DFT results

* intermetallic WPt5 (#189): PBEsol average DOS within approximately ±0.2 eV of the Fermi level 1.071 states/eV per atom, G_VRH 83.05 GPa, VRH Young's modulus 228.5 GPa, elastic stiffness coefficient c11 456.1 GPa, elastic stiffness coefficient c12 233.5 GPa, elastic stiffness coefficient c13 226.2 GPa
* Ti2IrAl5 (C222): TM average DOS within approximately ±0.2 eV of the Fermi level 0.509 states/eV per atom
* intermetallic BaSr2Zn (#99): MS2 average DOS within approximately ±0.2 eV of the Fermi level 1.068 states/eV per atom
* nickel boride Ni2B (#140), +2% biaxial strain in the (001) plane: LAK average DOS within approximately ±0.2 eV of the Fermi level 0.645 states/eV per atom
* intermetallic RhMn (#221), on the lattice of RhGa: SOGGA11 average DOS within approximately ±0.2 eV of the Fermi level 0.832 states/eV per atom, mean Fermi velocity ⟨v_F⟩ 3.774 10⁵ m/s, spin polarization near E_F 80.60 %, maximum spin magnetic moment on a single atom 3.428 μ_B; vs expt.: unstrained RhMn (tetragonal CuAu (L1_0) type, P4/mmm): ordered moment = 2.3 μB (for Mn, 77 K, neutron diffraction)
* scandium bismuth sulfide Sc3Bi2S (#71): TPSS average DOS within approximately ±0.2 eV of the Fermi level 0.432 states/eV per atom
* aluminum indium sulfide AlInS2 (#166): r²SCAN average DOS within approximately ±0.2 eV of the Fermi level 0.061 states/eV per atom
* intermetallic CuSn4 (#68): r2SCAN+D3(BJ)+SOC average DOS within approximately ±0.2 eV of the Fermi level 0.385 states/eV per atom
* PtGe2 (Fm-3m): SCAN average DOS within approximately ±0.2 eV of the Fermi level 0.365 states/eV per atom, mean Fermi velocity ⟨v_F⟩ 7.910 10⁵ m/s
* ZrVSn (P4/nmm), on the lattice of ZrTiSn: SCAN average DOS within approximately ±0.2 eV of the Fermi level 0.603 states/eV per atom
* niobium gold boride Nb2AuB2 (#65): rev-vdW-DF2 average DOS within approximately ±0.2 eV of the Fermi level 0.377 states/eV per atom
* intermetallic Au2Cu3AgIn2 (#21): PBEsol (remark: doubtful) average DOS within approximately ±0.2 eV of the Fermi level 0.319 states/eV per atom